Task: estimate the DFT (PBEsol) result for monoclinic BrClCu [Cm, No. 8].
Answer: width W of the frontier d bands 0.90 eV, strongest hopping in the frontier d bands 0.136 eV and spread of the frontier d orbitals' levels 0.00 eV

Q: What does DFT (PBEsol) give for VOCl2 [Imm2]?
A: The width W of the frontier d bands is 4.50 eV, the strongest hopping in the frontier d bands is 0.459 eV and the spread of the frontier d orbitals' levels is 2.92 eV.

Q: What does DFT (PBEsol) give for tetragonal F$_{6}$NaNiRb$_{2}$ [I4/mmm, No. 139]?
A: The width W of the frontier d bands is 1.81 eV, the strongest hopping in the frontier d bands is 0.032 eV and the spread of the frontier d orbitals' levels is 1.58 eV.

Q: What does DFT (PBEsol) give for trigonal BaCoO$_{2}$ [P3$_{1}$21, No. 152]?
A: The width W of the frontier d bands is 1.98 eV, the strongest hopping in the frontier d bands is 0.391 eV and the spread of the frontier d orbitals' levels is 0.51 eV.